| Formula | Space group | Functional | Result |
|---|---|---|---|
| ScHfFeCo | P4mm | DFT (r2SCAN) | absorptive part of the interband relative permittivity at 0.5 eV 24; absorptive part of the interband relative permittivity at 0.75 eV 26; absorptive part of the interband relative permittivity at 1 eV 26; absorptive part of the interband relative permittivity at 1.25 eV 21; absorptive part of the interband relative permittivity at 1.5 eV 23; absorptive part of the interband relative permittivity at 2 eV 20 |
| FeGeAsO | P4/nmm | r²SCAN+rVV10 | Vzz(Fe) 1.38 ×10²¹ V/m²; EFG asymmetry (Fe) 0.06; Vzz(Ge) -3.38 ×10²¹ V/m²; EFG asymmetry (Ge) 0.04; Ge quadrupolar coupling magnitude 16.0 MHz; position of the highest-frequency peak in the germanium NQR spectrum 2.67 MHz |
| Hg3As2Br2 | P-1 | r²SCAN+rVV10 shifted to the HSE06 gap | long-wavelength limit of the optical refractive index n∞ 2.91; ε_inf 8.46; real refractive index (589 nm) 3.46; static electronic birefringence 0.427; birefringence at 589 nm 0.725; direct-transition absorption onset at α = 1 × 10⁴ cm⁻¹ 1.90 eV |
| CaCu3Ga2Nb2O12 | Pn-3 | r²SCAN+U | EFG asymmetry (Ga) 0.00; Ga quadrupolar coupling magnitude 2.04 MHz; position of the highest-frequency peak in the gallium NQR spectrum 1.02 MHz; Vzz(Nb) -1.71 ×10²¹ V/m²; EFG asymmetry (Nb) 0.00; Nb quadrupolar coupling magnitude 13.2 MHz |
| La2MgSn2 | P4/mbm | DFT (r2SCAN) | D(EF) with spin-orbit interaction 0.42 per eV per atom |
| Ce4Te3S4 | C2/m | r²SCAN+rVV10 | effective mass of electrons in the [10−1] direction 0.50 m_e; effective mass of electrons in the [101] direction 1.4 m_e; electron effective mass along the b axis 2.1 m_e |
| VMnIr2 | Pmm2 | DFT (r2SCAN) | V–Ir nearest-neighbor distance 2.60 Å; Mn–Ir nearest-neighbor distance 2.62 Å |
| Ba3Pd2Al9 | Immm | DFT (r2SCAN) | average net Bader charge per Ba atom 1.13 e; average net Bader charge per Pd atom -2.72 e; average net Bader charge per Al atom 0.23 e |
| SrGaGe | Imm2 | DFT (r2SCAN) | reflectance dip wavelength 630 nm; dip reflectivity R_dip 32 % |
| AlTa6C3S6 | C2/m | DFT (r2SCAN) | Al 3p contribution to N(EF) in states per eV per Al atom 0.039; Ta 5d contribution to N(EF) in states per eV per Ta atom 0.47; C 2p contribution to N(EF) in states per eV per C atom 0.052; S 3p contribution to N(EF) in states per eV per S atom 0.098 |
| WIr3Ga2 | P4/mmm | DFT (r2SCAN) | absorption cross section per unit volume of a small sphere in water from 400 to 700 nm 13 μm²/μm³; absorption cross section per unit volume of a small sphere in water from 700 to 1350 nm 4.9 μm²/μm³ |
| PdPt6Cu5 | P2/m | DFT (r2SCAN) | 4d-projected electron count per Pd site in the occupied bands 9.2; palladium 4d band centre (filled states only, Fermi level at zero) -3.16 eV; 5d-projected electron count per Pt site in the occupied bands 9.1; platinum 5d band centre (filled states only, Fermi level at zero) -3.05 eV; 3d-projected electron count per Cu site in the occupied bands 9.7; copper 3d band centre (filled states only, Fermi level at zero) -2.35 eV |